Calculated properties

Nb2HfN(100) surface (#129) (film thickness 9.7 Å) was studied in HSE06, where its N(E) within ~0.2 eV of EF equals 0.556 states/eV per atom.
Within PBEsol, NbTi3C2N2 (#160) is found to have a N(E) within ~0.2 eV of EF of 0.358 states/eV per atom, a GH of 199.8 GPa, an isotropic Young's modulus in the Voigt–Reuss–Hill (VRH) scheme of 488.2 GPa, a C11 of 549.7 GPa, a C12 of 149.0 GPa and a C13 of 178.1 GPa.
Within optB88-vdW, the (110) surface of YScRuAg (P4mm) (7.0 Å film) is found to have a N(E) within ~0.2 eV of EF of 0.727 states/eV per atom.
Zn2Pd3Ti(101) surface (#123) (film thickness 11.0 Å) was studied in HSE03, where its N(E) within ~0.2 eV of EF equals 0.354 states/eV per atom, its DOS spin polarization near EF equals 23.47 % and its maximum site-projected spin moment equals 1.010 μ_B.
SnSc5Te5(100) surface (#12) (film thickness 6.1 Å) was studied in vdW-DF-C09, where its N(E) within ~0.2 eV of EF equals 0.629 states/eV per atom.
Within PBEsol, the (10-10) surface of UCoAl (P-62m) (5.6 Å film) (remark: doubtful) is found to have a N(E) within ~0.2 eV of EF of 1.833 states/eV per atom and a maximum site-projected spin moment of 1.741 μ_B.
Within HSE06, InPdPtLa(11-20) surface (#187) (film thickness 4.6 Å) is found to have a N(E) within ~0.2 eV of EF of 0.378 states/eV per atom.
Ni4Pt5(001) surface (#12) (film thickness 7.6 Å) was studied in vdW-DF, where its N(E) within ~0.2 eV of EF equals 1.637 states/eV per atom, its DOS spin polarization near EF equals -40.87 % and its maximum site-projected spin moment equals 0.753 μ_B.